{"formula": "C₂₀H₄₂S₂", "sg": "P1̄, No. 2", "xc": "r²SCAN+rVV10", "electric field gradient Vzz at S [×10²¹ V/m²]": -24.0, "ηQ(S)": 0.65, "S quadrupolar coupling constant CQ (absolute value) [MHz]": 40.2, "highest zero-field quadrupole resonance frequency of the S nuclei [MHz]": 21.5}
{"formula": "Cu₆MgSi₂", "sg": "P4/mmm, No. 123", "xc": "r²SCAN", "mean Bader basin volume V_Bader of Mg [Å3]": 6.4, "mean Bader basin volume V_Bader of Cu [Å3]": 13.0, "mean Bader basin volume V_Bader of Si [Å3]": 18.2}
{"formula": "K₂CuSe₂O₆", "sg": "C2/m, No. 12", "xc": "r²SCAN shifted to the HSE06 gap", "absorption threshold for vertical transitions at α = 1 μm⁻¹ [eV]": 4.13, "calculated absorption onset relative to the band gap [eV]": 0.09, "absorption threshold for vertical transitions at α = 10 μm⁻¹ [eV]": 4.14, "direct absorption coefficient at 589 nm [per μm]": 0.00, "ideal solar cell efficiency η (thickness L = 0.5 μm, direct absorption) [%]": 0.0}
{"formula": "Sr3CdPtO6", "sg": "R-3c", "xc": "r²SCAN", "dE_g/dP [meV/GPa]": 39.9, "calculated band gap volume deformation potential [eV]": -4.60, "calculated direct-gap volume deformation potential aV [eV]": -4.79, "bulk modulus B [GPa]": 115}
{"formula": "FrCl₃", "sg": "Pnma, No. 62", "xc": "r²SCAN+rVV10", "mean Bader basin volume V_Bader of Fr [Å3]": 41.3, "mean Bader basin volume V_Bader of Cl [Å3]": 30.8}
{"formula": "C₁₆H₁₀BrN₄O₃Re", "sg": "P1̄, No. 2", "xc": "r²SCAN+rVV10", "energy above the convex hull [meV/atom]": 251, "cohesive energy per atom [eV atom⁻¹]": 5.41, "density ρ [g cm⁻³]": 2.36, "formation energy E_f calculated with spin–orbit coupling (SOC) [eV atom⁻¹]": -0.155}
{"formula": "LaSeF (lanthanum fluoride selenide)", "sg": "P6̄m2, No. 187", "xc": "r²SCAN", "density of states effective mass for electrons [m0]": 0.41, "effective density of states in the conduction band at 300 K [per cm³]": 6.6e+18, "gap to the next-higher conduction band [eV]": 1.54, "effective mass of holes [m0]": 1.2, "mdh* [m0]": 1.9, "effective DOS Nv (T = 300 K) [per cm³]": 6.6e+19}
{"formula": "CuInS₂ (copper indium sulfide)", "sg": "Pna2₁, No. 33", "xc": "r²SCAN", "Pugh ratio (K/G)": 2.69, "longitudinal elastic wave velocity (vl) [km s⁻¹]": 4.79, "transverse elastic wave velocity vt [km s⁻¹]": 2.39, "average sound velocity [km s⁻¹]": 2.68, "θD [K]": 288, "minimum lattice thermal conductivity [W m⁻¹ K⁻¹]": 0.70, "observed": "CuInS2 (chalcopyrite, I-42d): Debye temperature = 264 K"}